Calculated properties

Compound; Space group; Case; Theory; Remark; Surface energy [J/m²]
silver indium molybdate; C2; (2 6 -1) facet; r2SCAN; -; 0.49
Y8VNi7Bi8 intermetallic; F-43m; (2 1 0) facet; r2SCAN; may be polar; 1.20
NiSb2O4; P42/mbc; (1 1 0) facet; r2SCAN; -; 0.35
CuTeSe; P213; (2 1 0) facet; RPBE; -; 0.09